Computed values

crystal & symmetry & system & theory & remark & bulk modulus B [GPa] \\
\hline
Pt2ZnIn2 & P-3m1 & at 8 GPa & r²SCAN & - & 174 \\
In2AlSbAs2 & Imm2 & - & GGA-PBEsol & - & 55 \\
BaSiBr6 & Fm-3m & - & GGA-PBEsol & - & 20 \\
MnRh2Si & Fm-3m & - & GGA-PBEsol & - & 238 \\
ScPb & Pnma & - & HSE & - & 67 \\
MgZrCoRh & P-42m & - & r²SCAN & - & 146 \\
YNiIn & C2/m & - & r²SCAN & - & 81 \\
TiWAlC & P-3m1 & - & PET-OMat-S (machine-learned potential) & - & 159 \\
Sr3HfTiMnO9 & P3m1 & - & MACE-MPA-0 (machine-learned potential) & - & 149 \\
Cs2SnBr4I2 & I4/mmm & - & GGA-PBEsol & - & 11 \\
CrMn2Co & Fm-3m & - & r²SCAN & doubtful: the run may have ended in a false, metastable or unconverged electronic or spin state & 154 \\
CsK3S2 & P-4m2 & - & GGA-PBEsol & - & 19 \\
TiInSn & Cmcm & - & PET-MAD-S 1.6 (machine-learned potential) & - & 81 \\
Mg2GeSiO6 & Cc & - & rigid-ion Morse (force field) & - & 77 \\
V3Cr4Si & Pmmm & - & MACE-MPA-0 (machine-learned potential) & - & 221 \\
HfCoGe2 & P4/nmm & - & HSE & - & 145 \\
Ni5Te8 & C2/m & - & PET-OMat-S (machine-learned potential) & - & 64 \\
Ru3Ga & Pm-3m & on the lattice of Fe3Ga & SevenNet-0 (machine-learned potential) & - & 411 \\
NbWMoCo5 & Amm2 & - & PET-OMat-S (machine-learned potential) & - & 228 \\
NaAuSe & Cmme & - & r²SCAN & - & 26 \\
Na2YScTe4 & P2/m & - & MACE-MPA-0 (machine-learned potential) & - & 29 \\
ScPdAs2 & P4/nmm & - & PET-OMat-S (machine-learned potential) & - & 93 \\
ScAuPd4 & F-43m & on the lattice of ErAuPd4 & GGA-PBEsol & - & 136 \\
FeMnAl2 & P4/mmm & - & SevenNet-0 (machine-learned potential) & - & 149 \\